SrPbHf2O6 (space group P4/mmm), using the SrPbTi2O6 cell parameters; DFT-PBE (remark: doubtful); hole effective mass (harmonic mean over directions): 1.697 m₀
Li4SrSe2I2 (space group P4/mmm); DFT-PBEsol; hole effective mass (harmonic mean over directions): 0.658 m₀; isotropic shear modulus μ (Hill approximation): 10.72 GPa; Hill Young's modulus E_H: 28.04 GPa; elastic stiffness constant C11: 43.22 GPa; elastic stiffness constant C12: 19.97 GPa